Simulation summary

crystal & space group & case & functional & result & experiment \\
\hline
triclinic AlFe$_7$B$_6$ & P$\bar{1}$, #2 & - & DFT (r2SCAN) & ρ 6.52 g/cm³; energy relative to the most stable decomposition products 5 meV/atom; cohesive energy 5.52 eV/atom; total density of states (TDOS) at E$_F$ 0.35 per eV per atom & - \\
akimotoite (MgSiO$_3$) & - & - & hybrid DFT (HSE06) & computed minimum direct band gap 8.25 eV & MgSiO3 (enstatite, Pbca): band gap = 8.8 eV (300 K, normal-incidence specular reflectance) \\
tetragonal AlW$_2$Si$_3$ & P4mm, #99 & (001)-oriented surface & the study of adsorption in HSE06+D4 (starting from r2SCAN's structures) & E$_{ads}$(H) from HSE06+D4 -0.88 eV; E$_{ads}$(N) from HSE06+D4 -2.00 eV; E$_{ads}$(H) − E$_{ads}$(N) (HSE06+D4) 1.12 eV & - \\
hexagonal Ga$_2$La$_6$Ge & P$\bar{6}$2m, #189 & (0001)-oriented surface & DFT (r2SCAN) & surface energy σ 0.84 J/m2 & - \\